Simulation summary

Q: What does r2SCAN give for a Cu-on-Co substitution (Cu_Co) (next to 6 Co, 2 Ge and 3 Si) in Co7Ge3Si (No. 156) (1 out of 21) (remark: doubtful: the cells may differ in a second way, such as a distortion that only some of them made, so their differences needn't come from the stated change)?
A: The density of states within about 0.4 eV of the Fermi level is 0.667 states/eV per atom and the spin polarisation near the Fermi level is -33.48 %.

Q: What does r2SCAN give for a Nb-on-vanadium substitution (Nb_V) in Ta2V3Mo (No. 166) (1 out of 12)?
A: The substitution energy is 0.60 eV.

Q: What does HISS give for NiCu2Al2 (No. 8)?
A: The calculated band gap is 0.00 eV.

Q: What does r2SCAN give for a neutral vacancy on the Mn sublattice (V_Mn) in MnCoP6 (No. 12) (32-atom simulation cell)?
A: The density of states within about 0.4 eV of the Fermi level is 0.310 states/eV per atom, the spin polarisation near the Fermi level is -36.28 %, the net spin moment of the cell is 7.427 μB and the largest spin moment on one atom is 2.804 μB.

Q: What does SCAN+rVV10 give for As substituting for Si (site 2 of 3) in Ge2Si3 (I-4m2) (1 in 18) (remark: doubtful: it includes the strain energy of another functional's geometry)?
A: The substitution energy is 0.64 eV.

Q: What does PET-OMat-S (machine-learned potential) give for Pd substituting for Ag in AgAl7 (Fm-3m) (1 in 4)?
A: The substitution energy is -1.60 eV.

Task: estimate the LDA result for Y3AuZn2AlGa2 (No. 38).
Answer: density of states within about 0.4 eV of the Fermi level 0.489 states/eV per atom

Task: estimate the HSE06 result for Nb4Co3Ni3Al2 (Pm).
Answer: volume 13.0 Å³ per atom

Q: What does sX-LDA give for the (110) face of ordered PbSnS0.5Se1.5 (No. 99) (slab thickness = 9.0 Å)?
A: The calculated smallest direct gap is 0.694 eV.

Task: estimate the PBEsol result for a thin film exposing the (001) face of TiZnBi (thickness ≈ 14 Å, indexed as {001} in the underlying tetragonal cell, As substituted for the outermost Bi).
Answer: density of states within about 0.2 eV of the Fermi level 0.577 states/eV per atom

Task: estimate the vdW-DF-C09 result for the (010) face of Ta2W4Mo (No. 8) (slab thickness = 11.2 Å).
Answer: density of states within about 0.2 eV of the Fermi level 0.674 states/eV per atom

Q: What does SevenNet-0 (machine-learned potential) give for the (010) face of cotunnite HfO2 (slab thickness = 9.9 Å)?
A: The surface energy is 0.98 J/m².

Q: What does r2SCAN give for a Sb-on-Se substitution (Sb_Se) (3-fold site) in a sheet of ZrSe3 (4.17% Sb-doped) (remark: doubtful: the cells may differ in a second way, such as a distortion that only some of them made, so their differences needn't come from the stated change)?
A: The work function is 4.67 eV.

Q: What does vdW-DF give for the (311) face of Cu3Au-type MnNi3 (slab thickness = 4.2 Å)?
A: The work function is 4.28 eV.

Q: What does r2SCAN give for Mg5CdGa2 (Amm2) (remark: doubtful: the cell and its end members may not have kept one structure)?
A: The energy of mixing from Mg3Ga and Cd3Ga in the Cmcm structure is -16.00 meV/atom.

Task: estimate the PBEsol result for a thin film exposing the (100) face of Y4Ru3Ni (~7 Å slab cut parallel to the {110} planes of the cubic parent structure).
Answer: lattice constant a 4.743 Å, lattice constant b 13.38 Å, mean distance to the nearest neighbour 2.804 Å and height between the outermost atoms 4.899 Å

Task: estimate the PBEsol+DMFT result for the (11-20) face of La2NiCuO6 (No. 148) (slab thickness = 5.4 Å).
Answer: largest lasting moment of a d shell in the paramagnet 0.893 μB, largest instantaneous moment of a d shell 1.360 μB and mass enhancement of the quasiparticles 3.696

Q: What does r2SCAN+D3(BJ)-ATM give for the (100) face of ordered Cd0.6Zn0.4Te (No. 119) (slab thickness = 6.7 Å) (remark: doubtful: it includes the strain energy of another functional's geometry)?
A: The surface energy is 0.39 J/m².

Q: What does r2SCAN give for a Li-on-Mg substitution (Li_Mg) in Mg2Pd3Sn3 (No. 193) (1 out of 8)?
A: The lattice constant a is 7.925 Å, the lattice constant c is 5.726 Å, the mean distance from the doped site to its 14 nearest neighbours is 2.994 Å and the change in volume per atom is -0.874 %.

Task: estimate the PBEsol result for the (100) face of Rb2NaLaF6 (No. 87) (slab thickness = 6.3 Å).
Answer: surface energy 0.28 J/m²

Q: What does r2SCAN+D3(BJ) give for BaNb4O6 (Cmmm)?
A: The density of states within about 0.4 eV of the Fermi level is 0.235 states/eV per atom.

Q: What does LDA give for the (010) face of Tl2ZrSe3 (No. 11) (slab thickness = 8.0 Å)?
A: The ionization potential is 5.53 eV.

Task: estimate the r2SCAN+D3(BJ) result for a 2D form of TiTe (No. 129) (number of layers: 4).
Answer: density of states within about 0.2 eV of the Fermi level 0.684 states/eV per atom

Task: estimate the HSE06 result for ordered Cd0.5Zn0.5S0.75Se0.25 (No. 8).
Answer: shear modulus (Hill average) 23.71 GPa, Young's modulus (Hill average) 63.21 GPa, Poisson's ratio (Hill average) 0.333, longitudinal speed of sound in a polycrystal 4.489 km/s, transverse speed of sound in a polycrystal 2.246 km/s and elastic Debye temperature 262.1 K

Q: What does PBEsol give for a thin film exposing the (100) face of AgAl (roughly 9 Å in thickness, a {110} face of the cubic parent, outermost aluminum substituted with gallium)?
A: The work function is 4.29 eV.

Q: What does B1WC give for a neutral vacancy on the La sublattice (V_La) (next to 6 Se) in ordered La2S0.5Se2.5 (No. 71) (30-atom simulation cell) (remark: doubtful)?
A: The net spin moment of the cell is 0.003 μB and the largest spin moment on one atom is 0.001 μB.

Q: What does r2SCAN give for a neutral P vacancy in In2PAs (Pca21) (32-atom cell)?
A: The mean outward shift of the defect site's first shell of neighbours is -0.052 Å and the largest shift of a host atom is 0.718 Å.

Task: estimate the r2SCAN result for a Pb-on-Ti substitution (Pb_Ti) in Ti3AlC (No. 166) (1 out of 21).
Answer: substitution energy 5.01 eV

Q: What does PET-OMAD-S (machine-learned potential) give for ZrTa2MoGe2 (No. 42)?
A: The volume is 16.8 Å³ per atom.

Q: What does SevenNet-0 (machine-learned potential) give for Ag substituting for Ru (site 1 of 2) in Ru2IrCo3 (Amm2) (1 in 12)?
A: The substitution energy is 1.53 eV.

Task: estimate the PBEsol result for a Sb-on-Zn substitution (Sb_Zn) (site 1 of 2) in CdZn2S3 (No. 160) (1 out of 8).
Answer: substitution energy 3.34 eV

Task: estimate the HISS result for the (11-20) surface of Na3LaCl6 (R-3) (7.0 Å film).
Answer: electron affinity 1.62 eV